Ca₂ZrIr₃ [P6₃/mmc, hexagonal] by PBEsol + spin-orbit coupling => ρ(300 K) 170.0 μΩ cm